{"formula": "Hf2SnSSe5", "sg": "P3m1, #156", "case": "(0001)-plane biaxial strain: +2%", "xc": "r2SCAN+D3(BJ)", "electron effective mass [m_e]": 0.49}
{"formula": "IrAg2CuAl4", "sg": "P3m1, #156", "case": "(0001)-plane biaxial strain: +1.5%", "xc": "r2SCAN meta-GGA", "lattice constant a [Å]": 4.288, "lattice constant c [Å]": 8.035, "density [g/cm³]": 7.520, "mean distance to the nearest neighbour [Å]": 2.554, "shortest distance from Cu to its first shell of neighbours [Å]": 2.476, "longest distance from Cu to its first shell of neighbours [Å]": 2.919}